BaMgCu2 in C2/m by HSEsol -> theoretical band-gap energy 0.0 eV